## gas-phase dipolar dissociation e⁻ + AuCl(N$_{2}$) → AuCl⁻ + N$_{2}$⁺ + e⁻
CCSD(T)//ωB97X-D3(BJ) results
remark: not checked against measurements
0 K thermochemical threshold energy: 14.58 eV

## the gas-phase ion-pair formation e⁻ + HfCp2(OMe)2 → HfCp2(OMe)⁺ + OCH3⁻ + e⁻
PBE0-D3(BJ)//ωB97X-D3(BJ) results
remark: not checked against measurements
0 K thermochemical threshold energy: 8.12 eV

## gas-phase reaction e + In(CF$_{3}$)$_{2}$ → CF$_{3}$⁺ + In(CF$_{3}$) + 2e
ωB97M-V//ωB97X-D3(BJ) results
remark: not checked against measurements
0 K thermochemical threshold energy: 9.83 eV

## process e⁻ + Ni(NH$_{2}$)$_{2}$ → Ni(NH$_{2}$)⁻ + NH$_{2}$ (DEA, gas phase)
r2SCAN-D4//ωB97X-D3(BJ) results
remark: not checked against measurements; a ground state's spin is unsure
0 K thermochemical threshold energy: 2.59 eV

## process e⁻ + TiCl$_{3}$(NSi$_{2}$H$_{6}$) → TiCl$_{3}$⁻ + NSi$_{2}$H$_{6}$ (DEA, gas phase)
ωB97M-V//ωB97X-D3(BJ) results
remark: not checked against measurements
0 K thermochemical threshold energy: 1.38 eV

## gas-phase dissociative electron attachment e⁻ + FeCpH(CO)2 → FeCp(CO)2 + H⁻
B2GP-PLYP-D3(BJ)//ωB97X-D3(BJ) results
remark: not checked against measurements; spin-contaminated
0 K thermochemical threshold energy: 2.54 eV

## Te(CF$_{3}$)⁻ formation by electron attachment to gas-phase TeH(CF$_{3}$) with loss of a neutral hydrogen atom
ωB97M-V//ωB97X-D3(BJ) results
remark: not checked against measurements
0 K thermochemical threshold energy: 0.11 eV

## formation of the loosely bound complex CF$_{2}$ClCF$_{2}$⁻ and a free F atom by DEA to C$_{2}$F$_{5}$Cl in the gas phase, parent molecule: chloropentafluoroethane
CCSD(T)//ωB97X-D3(BJ) results
remark: not checked against measurements
0 K thermochemical threshold energy: 2.85 eV